Computed values

| formula | symmetry | case | theory | result |
|---|---|---|---|---|
| Ru-Cu compound RuCu | P4mm | - | HSE12 | calculated energy gap 0.0 eV |
| Nb2Si3C5 | R3m | - | PBEsol | density of states within about 0.2 eV of the Fermi energy 0.431 states/eV per atom |
| lithium selenide (Li5Se) | P-62m | on the lattice of Ag5Se | HISS | density of states within about 0.2 eV of the Fermi energy 0.271 states/eV per atom |
| potassium cadmium phosphide (KCdP) | P-6m2 | - | HSE03 | calculated energy gap 0.7 eV |
| InB4PSbAs3 | P1 | - | RS-DDH+SOC | calculated energy gap 1.2 eV |
| ordered Sr0.75Ca0.25Te | Cmmm | - | HSE06 | calculated density 4.657 g cm⁻³; mean distance to the closest neighbouring atom 3.282 Å; cell parameter a 9.360 Å; unit cell dimension b 13.24 Å; c-axis lattice parameter 4.681 Å; avg. distance from Sr to its 6 NNs 3.328 Å |
| Al3InNP3 | Cm | - | PBE0 | excess enthalpy over a mechanical mixture of Cm In4NP3 and Cm Al4NP3 -34.99 meV per atom |
| silver zinc indium oxide (AgZn2InO4) | I-42m | - | TM | E_form -1.1 eV/atom |
| Ta-Nb-Pd compound TaNbPd3 | Cmcm | on the lattice of TaNbAu3 | r²SCAN | mean distance to the closest neighbouring atom 2.844 Å; avg. NN distance at the Pd site (12 neighbors) 2.924 Å |
| ordered Sn0.125Ge0.25Si0.625 | Pmm2 | -1.2% biaxial strain in the (100) plane | PBEsol | energy relative to the unstrained structure 3.580 meV per atom; mean biaxial stress (tension positive) -2.010 GPa |
| indium bismuth nitride (In4BiN3) | P-43m | - | LDA | volume 19 Å³ per atom |
| barium lanthanum nickel arsenide (BaLaNi2As2) | P-3m1 | - | LDA | volume 21 Å³ per atom |